DFT results

At the PBEsol+DMFT level, a neutral missing Se atom (Va_{Se}) (next to 1 Ga and 3 V) in vanadium cobalt gallium selenide (V3CoGaSe8) (R3m, rhombohedral) (26-atom cell) shows a largest persistent d-electron local moment in the paramagnet of 1.210 μ_B and a maximum short-time (τ = 0) d-shell moment of 1.978 μ_B.
In the lab, V (bcc, Im-3m) shows a mean surface energy of 2.5 J/m². According to DFT-r2SCAN, the (10-11) surface plane of bcc vanadium (10.2 Å film) has a specific surface energy of 2.63 J/m2.
At the DFT-r2SCAN level, substitutional Bi on the Zn site (Bi_{Zn}) (site 1 of 2) in magnesium cadmium zinc selenide (MgCdZn2Se4) (P3m1, trigonal) (1 in 8) shows a cell length a of 4.193 Å, a c-axis length of 13.71 Å, an avg. dopant–NN distance (4 neighbors) of 2.894 Å and a ΔV_atom/V_atom of 3.942 %.
According to r²SCAN+rVV10, the (100) surface plane of MoCoGa intermetallic (I4mm, tetragonal) (11.0 Å film) (remark: doubtful: it includes the strain energy of another functional's geometry) has a specific surface energy of 2.84 J/m2.